A (010) thin film of TaTiSi₂ (ca. 10 Å thick, in the ordered crystal's own setting) was studied in DFT (PBEsol), where its Fermi-level density of states equals 0.515 states/eV per atom.

The (110) facet of Fe₂CoMn (P4/mmm, no. 123) (slab thickness = 3.9 Å) was studied in DFT (PBE), where its Fermi-level density of states equals 1.395 states/eV per atom, its DOS spin polarization near EF equals -32.23 % and its maximum spin magnetic moment on a single atom equals 2.988 Bohr magnetons.